Calculated properties

[DFT-PBEsol] nickel silver sulfide Ni4AgS8 in No. 216, (001) slab, thickness t = 9.6 Å: calculated band gap = 0.00 eV
[PBEsol+D3(BJ)] ordered CdS0.25Te0.75 in No. 8: calculated band gap = 0.32 eV